Task: estimate the PBEsol result for the band of the symmetric Rh-Ti stretch of Ti bonded to two Cl and four Rh (mixed with the symmetric Ti-Cl stretch of Cl bonded to Rh and Ti; one mode per cell) at the reacting site after the step TiCl3* → TiCl2* + Cl* (earlier: TiCl4 dissociates at its bond to Cl) on bare Rh(111) (1.0 nm² cell) (remark: such values missed their lab check in r2SCAN+rVV10; the product may have lower forms).
Answer: harmonic wavenumber 334 cm-1